DFT results

SnNiRe [P-43m] by rMS-RPBEl => calculated bandgap 0.00 eV
Zn4LiBa5 [P4/mmm] by DFT (PBEsol) => calculated bandgap 0.00 eV
tantalum disulfide (TaS2) [Pa-3] by HSE06+D3(BJ) => density of electronic states g(E) within roughly 0.4 eV on either side of the Fermi level 0.610 states/eV per atom
manganese ditelluride (MnTe2) [Cmce], (001)-plane biaxial strain: +0.8% by HSE06 hybrid DFT => net magnetic moment μ 1.05 μB/atom
Zr2Pr2O5S2 [I4/mmm] by r2SCAN meta-GGA (remark: doubtful: it includes the strain energy of another functional's geometry) => ΔH_f -3.46 eV per atom
CH3Br [P21/c] by rVV10 => average volume per atom 13.3 Å3/atom
Ag4FeHf5 [P4/mmm] by MS-B86bl => density of electronic states g(E) within roughly 0.2 eV on either side of the Fermi level 0.855 states/eV per atom, spin polarisation in the vicinity of the Fermi level 7.32 %, maximum site-projected spin moment 0.963 μB
Fe9CrV2 [P4/mmm] by MACE-MPA-0 (machine-learned potential) => lowest optical-branch frequency at the BZ center (negative for an imaginary mode) 86.72 cm^-1